DFT results

Calculations on nitrogen substituting for oxygen in amorphous InGaZnO4 generated with a cooling rate of 270 K/ps (O site with Ga–O = 1.82 Å and In–O = 2.14, 2.32 Å before defect formation) with HISS (remark: a learned potential made the glass; not checked against measurements, and a related check on crystals missed; one site in one model) yield an E_CBM - E(+/−) of 1.02 eV and an E(+/−) - E_VBM of 2.34 eV.
With RPBE, we obtain for a single Si adatom on bare CoSi2(111), ending in a Si-Co-Si trilayer (remark: not checked against measurements) an adsorption energy referenced to the isolated gas-phase atom (negative if bound) of -4.495 eV.
Calculations on a pseudomorphic Co overlayer on Cu(110) with r²SCAN+rVV10 yield an ε_∥ relative to fcc (110) at the same atomic volume (+ tensile, − compressive) of 2.3 %.
With r²SCAN+rVV10, we obtain for monoclinic (P21/c) Hf0.5Zr0.5O2 with Gd on 6.25% and Ce on 3.12% of cation sites and compensating vacancies on 1.56% of O sites (zero pressure, one Zr15Hf14Gd2CeO63 SQS) a beta angle of the monoclinic unit cell of 99.2 deg and a volume per cation site of 35.47 Å³.
Calculations on MoO2Cl2 adsorbed on hydroxylated m-ZrO2(-111) with 4.5 × 10¹⁴ bridging OH/cm² (at a gas pressure of 10 Pa, in a 1.33 nm² simulation cell) with transition-state theory on r²SCAN+rVV10 (remark: not checked against measurements; includes a rearrangement of the surface) yield a log10(θ) at adsorption-desorption equilibrium for the intact molecule, 250 °C, reactions ignored of 0.0.
With rev-vdW-DF2, we obtain for SiHF2* dissociation to SiF2* + H* at the (211) surface of iridium (remark: this method missed its lab check; the saddle is mainly another motion than the bond's breaking) an activation energy from the adsorbed reactant of 0.04 eV.
Calculations on ZnCl2 adsorbed on Ni(111) with r²SCAN+rVV10//rev-vdW-DF2 (remark: the same calculation in rev-vdW-DF2 missed its lab check on binding energies; some starts fell apart, so it may be short-lived) yield a ΔG of adsorption at 200 °C and a pressure of 10 Pa, harmonic adsorbate model of -0.93 eV, a ΔG of adsorption at 300 °C and a pressure of 10 Pa, harmonic adsorbate model of -0.70 eV and a ΔG of adsorption at 400 °C and a pressure of 10 Pa, harmonic adsorbate model of -0.47 eV.
With rev-vdW-DF2, we obtain for penetration of atomic oxygen into the silicon-terminated (10-12) surface of TaSi2 (starting at the energetically preferred surface site and ending at the preferred site in the first 2.15 Å below the surface, 1.0 O atoms/nm²) (remark: not checked against measurements; a lower route may have been missed) an overall barrier height excluding zero-point energy of 3.13 eV, a ZPE correction to E_a of -0.01 eV and a pre-exponential factor at 300 °C of 5.8e+12 s⁻¹.
With B3LYP-D4/C-PCM with 12 explicit outer waters, we obtain for the [Ce(H2PO4)(H2O)7]2+ cation in aqueous media (square antiprismatic, doublet, ligand bound by 1 phosphoryl O, protonated at phosphoryl O ×2; ligand, in any protonation state: phosphate) a mean cerium–phosphoryl oxygen bond length of 2.413 angstrom, a Ce–water bond distance (avg.) of 2.594 angstrom, a number of hydrogen bonds accepted from the solute by outer-shell water molecules of 13 and a number of hydrogen bonds donated to the solute by outer-shell water molecules of 5.
With rev-vdW-DF2//r²SCAN+rVV10, we obtain for SiMe3(OMe) adsorbed on Si(100)-(2×1), with one Cl on each dimer atom (coverage 0.85 per nm², intact) (remark: not checked against measurements) a binding energy to the surface (negative if bound) of -0.33 eV.
With ωB97M(2)//PBE0-D3(BJ), we obtain for the gas-phase reaction HfF3 → HfF2 + F (remark: not checked against measurements) a ΔH_diss(298 K) of the bond of 643.0 kJ/mol.
With HSE06 on r²SCAN geometries, we obtain for an O atom (bonded to 1 In, 1 Ga and 2 Zn; 3.56 Å from the defect) at interstitial H (charge -1; as a hydroxyl; nearest metals Ga at 2.4 Å, Zn at 2.6 Å, Zn at 2.8 Å, In at 2.9 Å and Ga at 3.0 Å) in non-crystalline In–Ga–Zn oxide with [In]:[Ga]:[Zn] = 4:2:3 (remark: such values missed their lab check; a learned potential made the glass; metals trap two of the electrons, and in HSE06 such forms are almost never as stable as charge +1) a ¹⁷O quadrupole coupling constant (C_Q) of 3.48 MHz.
Calculations on a shorted capacitor of monoclinic (P21/c) HfO2 (001) between Si-ended CoSi2(001) electrodes (8 cation planes thick, clamped to the polar phase's lattice, twofold axis a along the polar phase's long axis, fluorite-type CoSi2 strained to fit the film, abrupt single-domain model, planes counted from an interface, mean of both sides) with r²SCAN+rVV10 (remark: not checked against measurements; the electrode is strained by up to 5.6%) yield an average cation Bader charge in cation layer 1 of 2.47 e, an average cation Bader charge in cation layer 2 of 2.65 e, an average cation Bader charge in cation layer 3 of 2.65 e and an average cation Bader charge in cation layer 4 of 2.65 e.
Calculations on a near-interface Ga dangling bond with three N back-bonds at SiO2 on both polar faces of Al0.25Ga0.75N (0.6 Å into the Al0.25Ga0.75N from interface 1, the metal face, (0001), of Al0.25Ga0.75N against SiO2, total charge +1, reaction: Ga-H + H on an anion → bare Ga + H2) with HSE06 + transition-state theory with a kT/h prefactor (remark: one path at one site in one model; the reactants have a lower arrangement; not checked against measurements) yield a log₁₀ of the forward reaction rate (s⁻¹) including zero-point energy at 125 °C of 10.1 and a log₁₀ of the forward reaction rate (s⁻¹) including zero-point energy at 400 °C of 11.5.
Calculations on the jump of one host Ni atom into a neighboring Ni vacancy in Al3Ni (Pnma, orthorhombic) (jump vector (0.26, 0.5, 0.11) in fractional coordinates, jump length 4.07 Å) with RPBE (remark: not checked against measurements; the jump passes through an intermediate minimum) yield a migration barrier of 2.58 eV.
Calculations on reacted BCl3 (split into BCl (on W) and 2 × Cl (on W)) on adsorbate-free W(110) (at a coverage of 0.88/nm²) with r²SCAN on r²SCAN+rVV10 geometries (remark: other products may be lower) yield a work function of the adsorbate-covered surface of 4.99 eV.